Computed values

r2SCAN with HSE06 band edges run on Be2PN3 [Cmc2_1, orthorhombic], Mn_Be, in the growth that favours it most finished: formation energy with Fermi level at valence band top (charge +3) = -1.24 eV, formation energy with Fermi level at valence band top (charge +2) = -1.17 eV, formation energy with Fermi level at valence band top (charge +1) = -0.17 eV
r2SCAN with HSE06 band edges run on ordered Hf0.5Ti0.5O2 [I4_1/a, tetragonal], Nb_Hf, in the growth that favours it most (remark: further charges may be stable) finished: formation energy with Fermi level at valence band top (charge +1) = -2.98 eV, formation energy with Fermi level at valence band top (charge 0) = 0.64 eV
r2SCAN with HSE06 band edges run on zinc antimonite [P4_2/mbc, tetragonal], Ni_Zn, in the growth that favours it most finished: formation energy with Fermi level at valence band top (charge +2) = -0.64 eV, formation energy with Fermi level at valence band top (charge +1) = -0.88 eV, formation energy with Fermi level at valence band top (charge 0) = 0.04 eV
r2SCAN with HSE06 band edges run on B-niobium pentoxide [C2/c, monoclinic], V_Nb, in the growth that favours it most finished: formation energy with Fermi level at valence band top (charge +3) = 2.79 eV, formation energy with Fermi level at valence band top (charge +2) = 3.92 eV, formation energy with Fermi level at valence band top (charge +1) = 5.47 eV, formation energy with Fermi level at valence band top (charge 0) = 6.64 eV, formation energy with Fermi level at valence band top (charge -1) = 8.10 eV, formation energy with Fermi level at valence band top (charge -2) = 10.76 eV